Within DFT-r2SCAN, the (10-1) surface of Ta5NbC6 (space group C2/m) (ending in Ta5NbC6 over Ta5NbC6) is found to have a tensile surface stress averaged over directions of 4.7 N/m.
The (100) surface of YHfRu2 (space group #123) (terminated by a half layer of YHf, with 2 Ru beneath) was studied in DFT-r2SCAN, where its tensile surface stress averaged over directions equals 0.8 N/m.